Within r2SCAN ΔSCF on r2SCAN+rVV10 geometries, a surface Al atom (bonded to 6 Ni and 3 Al, and to F of the adsorbate; 0.2 Å above the adsorbate-free surface's top heavy atom; one of 4 alike) beside intact adsorbed WF6 on bare NiAl(110) surface (adsorbed at a surface density of 1.08 × 10¹⁴ per cm²) (remark: its lab check passed, but had no case like this; partly dissociated, with a bond stretched by over 18%; may be in another magnetic state; its calibration, in a metal, may not carry over; at best metastable, as a reacted form is lower) is found to have an Al 2p3/2 binding energy (referenced to the Fermi level, calibrated to one measured line) of 72.81 eV.

Within r2SCAN ΔSCF on r2SCAN+rVV10 geometries, a surface Al atom (bonded to 3 N, and to O of the adsorbate; 0.1 Å below the adsorbate-free surface's top heavy atom) beside intact adsorbed EtOH on bare AlN(10-10) (coverage 1.08 per nm²) (remark: its lab check passed, but had no case like this; its calibration, in a metal, may not carry over; at best metastable, as a reacted form is lower) is found to have an Al 2p3/2 core-level binding energy (CLBE, from the surface's pre-adsorption vacuum level, aligned to one measured peak) of 78.16 eV.

Within r2SCAN ΔSCF on r2SCAN+rVV10 geometries, an Al atom (in CH3Al; bonded to C, and to 3 O of the surface) of reacted AlHMe2 (split into CH3Al (on O), H (on Al) and CH3 (on Al)) on bare α-Al2O3 (0001) substrate (adsorbed at a surface density of 0.73 × 10¹⁴ per cm²) (remark: its lab check passed, but had no case like this; its calibration, in a metal, may not carry over; other products may be lower) is found to have an Al 2p3/2 core-level binding energy (CLBE, from the surface's pre-adsorption vacuum level, aligned to one measured peak) of 78.88 eV.

Within r2SCAN ΔSCF on r2SCAN+rVV10 geometries, an Al atom (bonded to 3 Cl, and to Si of the surface) of intact adsorbed AlCl3 on Si(100)-p(2×2) (clean, buckled dimers) (adsorbed at a surface density of 0.85 × 10¹⁴ per cm²) (remark: its lab check passed, but had no case like this; its calibration, in a metal, may not carry over) is found to have an Al 2p3/2 core-level binding energy (CLBE, from the surface's pre-adsorption vacuum level, aligned to one measured peak) of 79.99 eV.

Within PBEsol ΔSCF on r2SCAN+rVV10 geometries, a surface Al atom (bonded to 6 Ru and 3 Al, and to C of the adsorbate; level with the adsorbate-free surface's top heavy atom) beside reacted CF (split into C (on Al and Ru) and F (on Al and Ru)) on bare RuAl(110) surface (adsorbed at a surface density of 1.00 × 10¹⁴ per cm²) (remark: its lab check passed, but had no case like this; its calibration, in a metal, may not carry over; other products may be lower) is found to have an Al 2p3/2 binding energy (referenced to the Fermi level, calibrated to one measured line) of 72.21 eV.

Within PBEsol ΔSCF on r2SCAN+rVV10 geometries, an Al atom (bonded to C and 2 Cl, and to O of the surface) of intact adsorbed AlMeCl2 on (101) surface of α-cristobalite SiO2 with a single-silanol density of 4.9 nm⁻² (adsorbed at a surface density of 0.61 × 10¹⁴ per cm²) (remark: its lab check passed, but had no case like this; its calibration, in a metal, may not carry over) is found to have an Al 2p3/2 core-level binding energy (CLBE, from the surface's pre-adsorption vacuum level, aligned to one measured peak) of 80.03 eV.

Within RPBE ΔSCF on r2SCAN+rVV10 geometries, a surface Al atom (bonded to 6 Al, and to C of the adsorbate; 0.3 Å above the adsorbate-free surface's top heavy atom) beside intact adsorbed acetylacetone (enol) on bare (111)-oriented aluminum surface (adsorbed at a surface density of 0.91 × 10¹⁴ per cm²) (remark: its lab check passed, but had no case like this) is found to have an Al 2p3/2 binding energy (referenced to the Fermi level, calibrated to one measured line) of 72.64 eV and an Al 2p3/2 CLS relative to the substrate component of 0.00 eV.

An Al atom (in C4H10Al; bonded to 2 C, and to 2 O of the surface) of the adsorbed product of the step O-H* + AlEt3 → O-AlEt2* + C2H6 on hydroxylated monoclinic HfO2(-111) surface (2.3 terminal OH/nm², 2.3 bridging OH/nm²) (adsorbed at a surface density of 0.76 × 10¹⁴ per cm²) was studied in HSE06 ΔSCF on r2SCAN+rVV10 geometries (remark: its lab check passed, but had no case like this; its calibration, in a metal, may not carry over; the product may have lower forms), where its Al 2p3/2 core-level binding energy (CLBE, from the surface's pre-adsorption vacuum level, aligned to one measured peak) equals 77.72 eV.